Computed values

Compound & System & Method & Remark & Result \\
\hline
the gas-phase dissociative ionization e⁻ + ZnClBr → ZnCl⁺ + Br + 2 e⁻ & - & PBE0-D3(BJ)//ωB97X-D3(BJ) & not checked against measurements & thermochemical threshold energy at 0 K 12.79 eV \\
initially bare MgO(100) with 2.8 O per nm² removed and 2 Br put in place of each & reaction O(surface) + 2 HBr(g) → 2 Br(surface) + H2O(g), surface area of 1.41 nm² per cell & rev-vdW-DF2//r²SCAN+rVV10 & not checked against measurements; a rebuilt layer, which a real surface needn't reach & mean reaction energy (from zero up to this coverage) -0.84 eV; mean reaction energy (from 0.7 per nm² up to this coverage) -0.88 eV \\
hydroxylated (001) surface of monoclinic HfO2 with 7.6 bridging OH groups per nm² & gain peak (mostly the O-H stretch of weakly hydrogen-bonded OH bonded to two Hf) in the infrared difference spectrum (after less before, reacting groups only, field normal to the surface, 20 cm-1 line width) of the step O-H* + HfCl4 → O-HfCl3* + HCl, in-plane cell area of 1.1 nm² & r²SCAN+rVV10 & not checked against measurements; the product may have lower forms & infrared intensity gained (per cell, as that of one line of the same height) 56 km/mol \\
Mo adatom on a freestanding 2H-WSe2 monolayer & - & r²SCAN+rVV10 & the same atoms are lower as another defect; such values missed their lab check & transition level above valence band (+1/0) 0.67 eV; transition level below conduction band (+1/0) 1.04 eV; transition level relative to the vacuum level (+1/0) -4.68 eV \\